4H-carborundum, pair made of P substituting for C and Be substituting for Si, lowest formation energy configuration for each q by DFT-r2SCAN (remark: not checked against measurements) => defect relaxation volume for q = 0 8.2 Å^3, slope of the defect formation energy versus biaxial strain in the (001) plane (tensile positive) for charge state 0 -174 meV/%, strain sensitivity of the defect formation energy under [100] uniaxial tensile stress, signed minimum over orientations (q = 0) -124 meV/%, strain sensitivity of the defect formation energy under [100] uniaxial tensile stress, signed maximum over orientations (q = 0) -42 meV/%
monoclinic hafnium(IV) oxide in P2_1/c, pair made of Ta substituting for Hf and Ba substituting for Hf, lowest formation energy configuration for each q by DFT-HSE06 (remark: not checked against measurements) => charge-state -1 relaxation volume, Fermi level pinned to the valence band edge 16.8 Å^3, V_rel (q = -1, EF = CBM) 16.7 Å^3, strain derivative of the defect formation energy, dE_f/dε, for biaxial tension in the (001) plane, q = -1, EF at the VBM -324 meV/%, strain coefficient of the formation energy for uniaxial stress along [100], tension positive, charge state q = -1, EF = VBM -146 meV/%
wurtzite gallium mononitride in P6_3mc, pair made of the F interstitial and S substituting for N, lowest formation energy configuration for each q by DD-r2SCAN (remark: not checked against measurements) => defect relaxation volume for q = 0 19.5 Å^3, slope of the defect formation energy versus biaxial strain in the (001) plane (tensile positive) for charge state 0 -368 meV/%, strain sensitivity of the defect formation energy under [100] uniaxial tensile stress, signed minimum over orientations (q = 0) -130 meV/%, strain sensitivity of the defect formation energy under [100] uniaxial tensile stress, signed maximum over orientations (q = 0) -112 meV/%
wurtzite AlN in P63mc, Ca on Al's site next to S on N's site, in its lowest form at each charge by DD-r2SCAN (remark: not checked against measurements) => defect relaxation volume for q = 0 23.9 Å^3, slope of the defect formation energy versus biaxial strain in the (001) plane (tensile positive) for charge state 0 -601 meV/%, slope of defect formation energy vs. axial tensile strain, uniaxial stress in the [100] direction, q = 0 -214 meV/%